bare Ru(0001) as against amorphous SiO2 with 4.1 × 10¹⁴ OH/cm², initial uptake of bis(2,4-dimethylpentadienyl)ruthenium after the inhibitor bis(dimethylamino)dimethylsilane (100 Pa; a layer with a one-molecule gap in each cell wherever it stays), p_precursor = 10 Pa by transition-state theory on rev-vdW-DF2//r2SCAN+rVV10 (no better than guessing on published processes) (remark: this method missed its lab check on sticking probabilities; first steps on ideal surfaces, not a film's selectivity; one patch of a glass that a learned potential made; the slab has a lower form; this approach missed its lab check on selectivity; uptake on Ru(0001) may be too high; uptake on SiO2 may be too high) → base-10 logarithm of the uptake rate on Ru(0001) relative to SiO2 at 150 °C 14.0, base-10 logarithm of the uptake rate on Ru(0001) relative to SiO2 at 250 °C 12.3